Simulation summary

## clean Co(0001) surface, surface Co atom (bonded to H and 9 Co, and to Si of the adsorbate; 0.1 Å above the adsorbate-free surface's top heavy atom) beside reacted SiH(NMe2)3 (split into C6H18N3Si (on Co) and H (on Co)), adsorbed at a surface density of 1.19 × 10¹⁴ per cm²
PBEsol ΔSCF on r2SCAN+rVV10 geometries results
remark: its lab check passed, but had no case like this; other products may be lower; about the mean of a spin-split line
Co 2p3/2 binding energy shift relative to the substrate peak: -0.06 eV

## clean Si-Co-Si trilayer-terminated CoSi2(111), surface Co atom (bonded to 7 Si, and to C of the adsorbate; 0.5 Å below the adsorbate-free surface's top heavy atom) beside reacted HCOOH (split into OH (on Si) and CHO (on Co and Si)), adsorbed at a surface density of 0.91 × 10¹⁴ per cm²
RPBE ΔSCF on r2SCAN+rVV10 geometries results
remark: its lab check passed, but had no case like this; other products may be lower
Co 2p3/2 binding energy shift relative to the substrate peak: 0.39 eV